DFT results

rev-vdW-DF2 run on SiNH6F [R3m] finished: strong-absorption edge at α = 10 × 10⁴ cm⁻¹ = 6.443 eV, reflectance R at λ = 589 nm = 5.372 %, refractive index at 589 nm = 1.603, Im(ñ) at 589 nm = 0.000, refractive index at 193 nm = 2.082, Im(ñ) at 193 nm = 0.145
PBEsol run on Be2Zn2STe3 [Pmm2], at 1.5 GPa finished: strong-absorption edge at α = 10 × 10⁴ cm⁻¹ = 2.870 eV, reflectance R at λ = 589 nm = 28.08 %, refractive index at 589 nm = 3.253, Im(ñ) at 589 nm = 0.070, refractive index at 193 nm = 1.674, Im(ñ) at 193 nm = 2.711
HSE06 run on Mg2AsN3 [Cmc2_1] finished: strong-absorption edge at α = 10 × 10⁴ cm⁻¹ = 5.508 eV, reflectance R at λ = 589 nm = 11.85 %, refractive index at 589 nm = 2.050, Im(ñ) at 589 nm = 0.000, refractive index at 193 nm = 2.632, Im(ñ) at 193 nm = 0.618
PBE0 run on BaSrTl2I6 [R3], +4.5% uniaxial strain along [0001] finished: strong-absorption edge at α = 10 × 10⁴ cm⁻¹ = 5.140 eV, reflectance R at λ = 589 nm = 9.971 %, refractive index at 589 nm = 1.923, Im(ñ) at 589 nm = 0.000, refractive index at 193 nm = 2.274, Im(ñ) at 193 nm = 1.458
r2SCAN+rVV10 run on SrAsH [R3m], +1.5% biaxial strain in the (0001) plane, other dimensions held finished: strong-absorption edge at α = 10 × 10⁴ cm⁻¹ = 2.192 eV, reflectance R at λ = 589 nm = 29.17 %, refractive index at 589 nm = 3.322, Im(ñ) at 589 nm = 0.280, refractive index at 193 nm = 1.782, Im(ñ) at 193 nm = 1.850
r2SCAN-L run on Sb2O3 [R-3c] finished: strong-absorption edge at α = 10 × 10⁴ cm⁻¹ = 3.039 eV, reflectance R at λ = 589 nm = 21.73 %, refractive index at 589 nm = 2.746, Im(ñ) at 589 nm = 0.000, refractive index at 193 nm = 2.156, Im(ñ) at 193 nm = 2.089; vs measured: Sb2O3 (phase not stated): refractive index = 2.09 (powder, pigment, mean index)
r²SCAN run on Zr2N2Te [Immm], +3% biaxial strain in the (001) plane finished: strong-absorption edge at α = 10 × 10⁴ cm⁻¹ = 2.495 eV, reflectance R at λ = 589 nm = 32.94 %, refractive index at 589 nm = 3.686, Im(ñ) at 589 nm = 0.163, refractive index at 193 nm = 2.087, Im(ñ) at 193 nm = 1.545
PBE0 run on CuAlS2 [R3m] finished: strong-absorption edge at α = 10 × 10⁴ cm⁻¹ = 3.641 eV, reflectance R at λ = 589 nm = 17.86 %, refractive index at 589 nm = 2.463, Im(ñ) at 589 nm = 0.040, refractive index at 193 nm = 2.832, Im(ñ) at 193 nm = 0.971; vs measured: CuAlS2 (chalcopyrite, I-42d): refractive index = 2.4